DFT results

According to hybrid DFT (HSE06), the (001) surface plane of tetragonal FeZn$_2$ (space group I4$_1$/amd, no. 141) (film 5.4 angstroms in thickness) has a density of states within about 0.2 eV of the Fermi level of 0.257 states/eV per atom, a spin polarisation near the Fermi level of -2.10 % and a largest spin moment on one atom of 2.918 μB.

According to DFT (r2SCAN), tetragonal IrCoPtAl (space group P4mm, no. 99) has a density of states within about 0.2 eV of the Fermi level of 0.502 states/eV per atom, a mean Fermi velocity of 4.351 10⁵ m/s, a spin polarisation near the Fermi level of -40.65 % and a largest spin moment on one atom of 2.183 μB.

At the vdW-DF level, the (101) surface plane of tetragonal La$_5$Cu$_4$Zn (space group P4/mmm, no. 123) (film 10.6 angstroms in thickness) shows a density of states within about 0.2 eV of the Fermi level of 0.985 states/eV per atom.

At the DFT (r2SCAN) level, a (010)-oriented slab of Pd$_6$AuZn$_2$ (~11 Å slab cut parallel to {001} of the tetragonal parent structure, with Ni occupying the outermost Pd sites) shows a density of states within about 0.2 eV of the Fermi level of 0.703 states/eV per atom, a spin polarisation near the Fermi level of -50.10 % and a largest spin moment on one atom of 0.972 μB.